According to r2SCAN+SOC, the (110) facet of Y3PdAg2 (space group #123) (d_slab = 5.0 Å) has a surface energy of 1.04 J/m2.
At the PBEsol level, the (100) facet of ordered PtGe0.5Sn0.5 (space group #59) (d_slab = 7.9 Å) shows a surface energy of 1.17 J/m2.
At the r2SCAN level, the (110) surface of V3PtN (space group C2/m) (10.6 Å film) shows a surface energy of 2.73 J/m2.
According to PBEsol, the (11-20) facet of YScPd2Ga2 (space group #164) (d_slab = 4.4 Å) has a surface energy of 1.58 J/m2.